crystal	method	remark	segregation energy relative to the same defect in bulk WSi₂ (negative = favourable) [eV]
diffusion of the Si vacancy along the (211) twin boundary in C11b WSi2	DFT (r2SCAN)	not checked against measurements	-0.52